{"formula": "ordered W0.5Mo0.5S2", "case": "two-dimensional crystal, uniaxial strain ε_yy = +2%, y in-plane and ⊥ shortest lattice vector", "xc": "DFT-PBEsol", "electron affinity χ [eV]": 4.16}
{"formula": "GST (Ge2Sb2Te5)", "sg": "Cm, monoclinic", "case": "uniaxial strain ∥ [001]: +2.4%", "xc": "DFT-PBEsol", "lattice constant a [Å]": 13.57, "lattice parameter b [Å]": 6.009, "lattice parameter c [Å]": 9.663, "volumetric mass density [g cm⁻³]": 6.232, "average nearest-neighbour interatomic distance [Å]": 2.853, "shortest Te–neighbor distance in the first coordination shell [Å]": 2.738, "experiment": "unstrained Ge2Sb2Te5 (trigonal, P-3m1): density = 6.441 g/cm³ (X-ray density)"}
{"formula": "Cd2ZnSeTe2", "sg": "P3m1, trigonal", "xc": "r2SCAN+rVV10", "remark": "doubtful: it includes the strain energy of another functional's geometry", "formation energy per atom [eV per atom]": -0.57}
{"formula": "YLuSi2O7", "sg": "C2, monoclinic", "xc": "DFT-PBEsol", "remark": "doubtful: it includes the strain energy of another functional's geometry", "formation energy per atom [eV per atom]": -3.25}